CuPS₃ (#136) / r2SCAN / magnetic moment: 0.00 μB per atom